Simulation summary

r2SCAN+rVV10 run on α-cristobalite SiO2(101) with 4.9 single silanols per nm², band of the O-H stretch of weakly hydrogen-bonded OH bonded to Si (the higher in wavenumber of 2 such; 2 modes per cell) at the reacting site before the step O-H* + Ru(EtCp)(dmpd) → O-Ru(EtCp)* + Hdmpd (dmpd = 2,4-dimethylpentadienyl), 1.6 nm² cell (remark: such values missed their lab check in r2SCAN+rVV10; rough for a hydrogen-bonded group) finished: anharmonic wavenumber ν̃_anh (Morse approximation) = 3582 cm-1
r2SCAN+rVV10 run on a-InGaZnO₄ with 6.9 surface OH sites per nm², band of the O-H stretch of weakly hydrogen-bonded OH bonded to Ga (one mode per cell) at the reacting site before the step O-H* + Si2Cl6 → O-Si(SiCl3)Cl2* + HCl (SiCl3 = trichlorosilyl), 1.2 nm² surface cell (remark: such values missed their lab check in r2SCAN+rVV10; one small patch, and a learned potential made the glass; rough for a hydrogen-bonded group) finished: anharmonic wavenumber ν̃_anh (Morse approximation) = 3491 cm-1